Compound  Space group  Case  Functional  Remark  Barrier for electrons from InP by HSE06 at the most stable face [eV]
Ba2PrRuO6  C2/m  (100) surface  band alignment (HSE06, as a correction to r2SCAN+rVV10)  from the mean of two faces 1.0 eV apart; about 1.5 eV less on a face of like energy; 4f levels left out  1.63